[SiO(C2H5O2)(OH)2]- in aqueous media, tetrahedral, singlet, ligand bound by 1 alcohol O, protonated at alcohol O; ligand, in any protonation state: ethylene glycol; ωB97M-V/SMD//B3LYP-D4 with no outer waters; IAO charge on Si: 1.86 e; intrinsic atomic orbital charge on the ethylene glycol ligand: -0.65 e; q_IAO(O_oxo): -1.17 e; mean IAO charge of the hydroxo ligands: -0.53 e; q_IAO(most positive H): 0.412 e
aqueous [SiO(C2H2O3)(OH)2]²⁻ ion, tetrahedral, singlet, ligand bound by 1 alcohol O; ligand, in any protonation state: glycolate; ωB97M-V/SMD//B3LYP-D4 with no outer waters; IAO charge on Si: 1.84 e; intrinsic atomic orbital charge on the glycolate ligand: -1.47 e; mean IAO charge of the hydroxo ligands: -0.57 e; q_IAO(O_oxo): -1.24 e; q_IAO(most positive H): 0.408 e